- monoclinic InGaAl4As6 (space group Cm): LDA (remark: doubtful: it includes the strain energy of another functional's geometry) mixing energy relative to InAl2As3 and GaAl2As3 in the Imm2 structure 2.921 meV/atom